First-principles data

* Li₃CuCr₈Se₁₆ (space group P-4m2): r2SCAN magnetic moment 0.73 μB/atom
* CsCu₄Se₄ (space group P2₁/m): r2SCAN+rVV10 magnetic moment 0.00 μB/atom